DFT results

Within r2SCAN+rVV10 on rescaled r2SCAN geometries, H trapped at a vacancy of Ta in tetragonal N₅Ta₄ (I4/m) (nearest neighbors of H: 1 N) (remark: not checked against measurements) is found to have a binding energy of interstitial H to the vacancy (positive if they attract, without zero-point energy) of 1.18 eV and a binding energy of interstitial H to the vacancy (positive if they attract, with zero-point energy from r2SCAN) of 1.19 eV.